Simulation summary

| formula | space group | system | functional | result |
|---|---|---|---|---|
| ordered PtSe0.5S0.5 | P-4m2, no. 115 | temperature: 300, doping: 20 | r2SCAN meta-GGA | complexity factor (n-type, 10²⁰ carriers/cm³, 300 K) 1.1; n-type power factor anisotropy at 300 K (best-axis peak over worst-axis value at the same doping) 1.3; Fermi surface complexity factor at 300 K for a hole concentration of 10²⁰ cm⁻³ 3.1; ratio of the maximum p-type power factor along the best axis to the worst-axis power factor at the same carrier concentration and 300 K 1.1 |
| KCuZrTe3 | Cmcm, no. 63 | temperature: 300, doping: 20 | r2SCAN meta-GGA | complexity factor (n-type, 10²⁰ carriers/cm³, 300 K) 9.2; n-type power factor anisotropy at 300 K (best-axis peak over worst-axis value at the same doping) 1000; Fermi surface complexity factor at 300 K for a hole concentration of 10²⁰ cm⁻³ 2.6; two-signed Seebeck coefficient at 300 K 0 μV/K |
| CsLiCd2Bi2 | P-3m1 | temperature: 300, doping: 20 | r2SCAN meta-GGA | complexity factor (n-type, 10²⁰ carriers/cm³, 300 K) 2.7; Fermi surface complexity factor at 300 K for a hole concentration of 10²⁰ cm⁻³ 8.6; ratio of the maximum p-type power factor along the best axis to the worst-axis power factor at the same carrier concentration and 300 K 5.9; two-signed Seebeck coefficient at 300 K 0 μV/K |
| AgCdGaTe3 | Cm, no. 8 | temperature: 300, doping: 20 | r2SCAN meta-GGA | complexity factor (n-type, 10²⁰ carriers/cm³, 300 K) 2.8; n-type power factor anisotropy at 300 K (best-axis peak over worst-axis value at the same doping) 4.8; Fermi surface complexity factor at 300 K for a hole concentration of 10²⁰ cm⁻³ 2.5; ratio of the maximum p-type power factor along the best axis to the worst-axis power factor at the same carrier concentration and 300 K 266.7 |
| HgTiO3 (mercury titanate) | C2/m, no. 12 | temperature: 300, doping: 20 | r2SCAN meta-GGA | complexity factor (n-type, 10²⁰ carriers/cm³, 300 K) 3.2; n-type power factor anisotropy at 300 K (best-axis peak over worst-axis value at the same doping) 16.0; Fermi surface complexity factor at 300 K for a hole concentration of 10²⁰ cm⁻³ 3.8; ratio of the maximum p-type power factor along the best axis to the worst-axis power factor at the same carrier concentration and 300 K 2.1 |